Within r2SCAN ΔSCF on HSE06 geometries, the mean line of the regular Si atoms inside the Si in a stack of (001) silicon with a nitrided SiO<sub>2</sub> dielectric (remark: one small model of the interface) is found to have a core-level Si 2p binding energy (from the valence band maximum of Si, calibrated to one measured line) of 99.28 eV.